Compound & Case & Method & Remark & Result \\
\hline
fluorinated rutile SnO2(110), with 4.7 terminal F and 4.7 bridging F per nm² & etch step *SnF + *O + HF(g) + HF(g) → *SnF-F + *O-H + HF(g) (HF splitting its H-F bond over SnF and O, with a second HF as the proton's relay), 1.29 nm² cell & r2SCAN+rVV10 & sensitive to the slab's thickness; the saddle covers only a later part of the step & Sn-F distance at the transition state (a bond that the reaction forms) 2.02 Å; F-H distance at the transition state (a bond that the reaction forms) 1.07 Å; O-H distance at the transition state (a bond that the reaction forms) 1.29 Å; F-H distance at the transition state (a bond that the reaction breaks, shorter of two) 1.11 Å; F-H distance at the transition state (a bond that the reaction breaks, longer of two) 1.24 Å; lower bound on the transition state's imaginary frequency 588 cm-1 \\
Si(100)-(2×1), with one H on each dimer atom & etch step (*Si)2(*SiH)SnF + HF(g) + H2O(g) → (*Si)(*SiH)SnF2 + *SiH + H2O(g) (HF breaking the Sn-Si back bond, with H2O as the proton's relay; Sn in place of the reacting Si atom), 1.18 nm² cell & r2SCAN+rVV10 & - & Sn-F distance at the transition state (a bond that the reaction forms) 2.01 Å; O-H distance at the transition state (a bond that the reaction forms) 1.01 Å; Si-H distance at the transition state (a bond that the reaction forms) 1.77 Å; F-H distance at the transition state (a bond that the reaction breaks) 1.49 Å; O-H distance at the transition state (a bond that the reaction breaks) 1.30 Å; Sn-Si distance at the transition state (a bond that the reaction breaks) 3.03 Å \\
(0001)-oriented β-Si3N4 covered by NH2 and NH species at respective areal densities of 6.0 and 6.0 per nm² & etch step (*N)2SnF2 + HF(g) + H2O(g) → (*N)SnF3···*NH + H2O(g) (HF adding across the Sn-N back bond, with H2O as the proton's relay; once the site has reacted with 1 HF; Sn in place of the reacting Si atom; the site also has a dative bond to *NH2), 1.50 nm² slab model & r2SCAN+rVV10 & - & Sn-F distance at the transition state (a bond that the reaction forms) 2.25 Å; O-H distance at the transition state (a bond that the reaction forms) 1.16 Å; N-H distance at the transition state (a bond that the reaction forms) 1.47 Å; F-H distance at the transition state (a bond that the reaction breaks) 1.18 Å; O-H distance at the transition state (a bond that the reaction breaks) 1.12 Å; lower bound on the transition state's imaginary frequency 491 cm-1 \\